At the RPBE//rev-vdW-DF2 level, atomic iodine adsorbed as a layer on N/Ti-terminated TiN(100) (in-plane cell area 1.07 nm²) (remark: not checked against measurements) shows an average formation energy per adsorbate at a coverage of 6.5 nm⁻², relative to gas-phase I2 of -0.83 eV, an average formation energy per adsorbate at a coverage of 7.5 nm⁻², relative to gas-phase I2 of -0.68 eV and an average formation energy per adsorbate at a coverage of 8.4 nm⁻², relative to gas-phase I2 of -0.50 eV.
At the CCSD(T)//ωB97X-D3(BJ) level, the gas-phase ion-pair formation e⁻ + Me2C=CH2 → CH3C(CH)CH3⁺ (rearranged) + H⁻ + e⁻ (parent molecule: isobutene) (remark: not checked against measurements) shows a 0 K thermochemical limit for the reaction of 11.23 eV.
At the PBE0-D3(BJ)/SMD//B3LYP-D4 with 12 explicit outer waters level, aqueous dissociation ([Fe(C3H3O4)(H2O)5]^2+ = [Fe(C3H2O4)(H2O)4]^+ + H2O + H^+) (ligand, in any protonation state: malonate) (remark: the same calculation in ωB97M-V/SMD missed its lab check; the method's mean absolute error on like measurements is 2.2 log units) shows an acidity constant pK_a at 25 °C of -3.6.
According to r2SCAN+rVV10, the etch step (*Si)3SiH + HF(g) → (*Si)2SiHF + *SiH (HF breaking the Si-Si back bond) on Si(111) with one H on each top Si atom (surface area of 1.15 nm² per cell) (remark: this method missed its lab check on barriers) has a ΔE‡ relative to the adsorbed state of 1.81 eV, a saddle-point energy relative to the separated reactants of 1.67 eV and a reverse activation barrier, Ea,rev of 1.99 eV.
At the DD-r2SCAN level, interstitial Ti in monoclinic HfO2 in P21/c (net spin 1 μB at charge -1 and 0 μB at charge -2) shows a generalised configuration coordinate offset ΔQ between the -1 and -2 charge states of 2.81 amu^½ Å and a maximum ionic displacement between the -1 and -2 charge states of 0.16 Å.
According to B2GP-PLYP-D3(BJ)//ωB97X-D3(BJ), the gas-phase dissociative electron attachment e⁻ + SrBr → Sr + Br⁻ (remark: not checked against measurements) has a 0 K thermochemical limit for the reaction of 0.50 eV.
At the PBE0-D3(BJ)/SMD//B3LYP-D4 level, Si–Si bond breaking by HF attack on SiH2(OH)-SiH2SiH3 in water (cluster model for Si) (3 additional explicit water molecules, 1 M etchant, associative mechanism) (remark: this method missed its lab check; in ωB97M-V/SMD it lies below a neighboring minimum, so is no barrier from that side) shows a ΔG(separated reactants → H-transfer TS3) at 25 °C of 56.2 kJ/mol.
According to ωB97M-V//ωB97X-D3(BJ), the gas-phase ligand exchange NiCp2 + AlCl3 → NiCpCl + AlCpCl2 has a κ_Eckart (highest TS, 100 °C) of 1, a κ_Eckart (highest TS, 200 °C) of 1, a κ_Eckart (highest TS, 300 °C) of 1 and a κ_Eckart (highest TS, 400 °C) of 1.
At the r2SCAN level, the Mg_Cu + C_i defect complex in Cu in Fm-3m, #225 (108-site supercell, pair separation 4.04 Å, 1 common host neighbor, C coordinated by 6 Cu) shows a relaxation volume change ΔV_rel on pairing of 0.5 Å3, a largest displacement among the host lattice atoms of 0.13 Å, a Bader charge on Mg of 1.53 e, a d_min(Mg-Cu) of 2.54 Å, a Mg off-site displacement of 0.04 Å and a Bader charge on C of -0.94 e.
According to vdW-DF2, AsH3 on Ru(0001) precovered with 0.25 ML O in hcp sites, (2×2) cell (associative (non-dissociative) adsorption at 0.99 nm⁻²) (remark: at best metastable, as a reacted form is lower in r2SCAN+rVV10) has a shortest As_ads–Ru_surf bond distance of 2.58 Å.
According to rev-vdW-DF2, MoO2Cl/Mo(110) (remark: this method missed its lab check; some starts fell apart, so it may be short-lived) has a chemisorption or physisorption energy (negative if bound) of -5.51 eV and a ΔE_form (ref. Mo(s), HCl(g), H2O(g), H2(g)) of -3.73 eV.
At the optB88-vdW//rev-vdW-DF2 level, the reaction CHC* → C2* + H* on Ni(111) (remark: not checked against measurements) shows a ΔE of reaction with adsorbates at infinite separation of 0.53 eV.